Computed values

* Sc4HO3 (#221): r2SCAN meta-GGA shear modulus of elasticity 80 GPa, Young's modulus (Y) 206 GPa
* In2AsP (#115): HSE06 hybrid DFT calculated band gap 0.83 eV
* LiCo2Si (#225): r2SCAN meta-GGA net magnetization 0.00 μB/atom
* ScNb3O6 (#189), temperature: 300: r2SCAN meta-GGA c-axis phonon thermal conductivity κ_ph at T = 300 K (Boltzmann transport equation, r²SCAN meta-GGA) 16.12 W m-1 K-1
* BiCoO(PO4) (#14): r²SCAN+U E_form -1.97 eV atom⁻¹
* wurtzite BeO, temperature: 300, grain: 20, mass of: O, mass: 21.1: Boltzmann equation in r²SCAN+rVV10, with O's mass set to 21.1 relative coherence contribution to the lattice thermal conductivity at 300 K (BTE, r2SCAN, one element's mass changed) 0.00 %, four-phonon contribution to the total scattering rate of heat-carrying phonons at 300 K with one element's mass modified (BTE, r2SCAN) 3.0 %, phonon mean free path at 50% cumulative lattice thermal conductivity at 300 K (BTE, r2SCAN, one element's mass changed) 83.6 nm, BTE-calculated LTC along the a axis at 300 K using r2SCAN with one element assigned a different mass 291.81 W m-1 K-1, phonon thermal conductivity along the b axis at T = 300 K from r²SCAN Boltzmann transport calculations with the mass of one atomic species modified 291.81 W m-1 K-1, c-axis lattice thermal conductivity at 300 K from the Boltzmann transport equation in r2SCAN with the atomic mass of one element altered 288.04 W m-1 K-1
* FeN4 (#2): r2SCAN meta-GGA E_form 0.52 eV atom⁻¹
* Pt4Zn3Ga (Pmmm): optB86b-vdW crystal density 15.05 g/cm3, decomposition energy (negative if stable) 19 meV atom⁻¹, density of states at the Fermi level 0.21 per eV per atom
* Li2Ag4Te3 (#164): r²SCAN+D4 (remark: without spin-orbit coupling) calculated band gap 0.22 eV
* Cs3CuSiTe3Se (#8), temperature: 300: HSE06 hybrid DFT largest principal value of the lattice thermal conductivity tensor at 300 K (HSE06, phonon BTE) 0.39 W m-1 K-1, mean lattice contribution to the thermal conductivity at 300 K with all elements monoisotopic (Boltzmann equation, HSE06) 0.27 W m-1 K-1, proportion of heat-carrying phonon scattering due to 4-phonon interactions at 300 K (Peierls-Boltzmann equation, HSE06 hybrid functional) 16.5 %, mean free path above which phonons carry half of the heat at 300 K (Boltzmann transport, HSE06) 7.9 nm, lattice contribution to the a-axis thermal conductivity at 300 K (HSE06 + BTE) 0.25 W m-1 K-1, HSE06 phonon thermal conductivity in the b direction at 300 K from Boltzmann transport theory 0.19 W m-1 K-1
* Ga2GeTe (#115): r²SCAN+rVV10 crystal density 5.40 g/cm3, cohesion energy 3.37 eV atom⁻¹
* Ir4Sb9As3 (#146): r²SCAN+rVV10 K_0 119 GPa
* LaAuO2 (#166), (01-12) face: r2SCAN meta-GGA E_vac − E_VBM 4.84 eV
* (NO2)B2F7 (#15), element: O: BSE on r²SCAN BSE core-exciton binding energy of the first O K-edge peak 8.8 eV, linear dichroism in O K-edge XAS 10.53 Mb
* HgMo3Se6 (#12): r²SCAN+rVV10 shear modulus of elasticity 22 GPa, Young's modulus (Y) 56 GPa
* Be4B6O12S (#217), temperature: 300, mass of: S, mass: 16.0: Boltzmann equation in r²SCAN, with S's mass set to 16 mean relative phonon linewidth at 300 K (BTE, r2SCAN, one element's mass changed) 0.22 %, four-phonon contribution to the total scattering rate of heat-carrying phonons at 300 K with one element's mass modified (BTE, r2SCAN) 2.4 %